H–Si–NH–Si–OH dimer at ε = −1% | r2SCAN ΔSCF with a full core hole | O 1s XPS peak shift 0.29 eV | left-atom Si 2p BE shift 0.86 eV
cubic NiSbSe in P2$_{1}$3 | r2SCAN+rVV10 | ΔH$_{f}$ -0.3 eV/atom
cotunnite-type ThO$_{2}$ | HSE06 | net spin moment 0.0 μ_B/atom
V3AsN in Cmcm | r²SCAN | ΔH$_{f}$ -0.9 eV/atom
Rh in Fm-3m, (100) surface | PBE | γ$_{surf}$ 2.4 J/m^2
tetragonal AcThNi$_{4}$ in P4/nmm | r²SCAN | volume 19 Å³/atom
monoclinic NaTeF$_{5}$ in Cm, gap: HSE06, wavelength: 589, thickness: 500 | r2SCAN with independent particles and HSE06's gap | spread in the absorption edge across light polarizations 0.05 eV | α(589 nm) 0.00 per μm | electronic contribution to the relative permittivity at the independent-particle level 2.30 | Abbe coefficient 48.8
orthorhombic YOBr in Pmmn | r2SCAN+rVV10 | ΔH$_{f}$ -3.2 eV/atom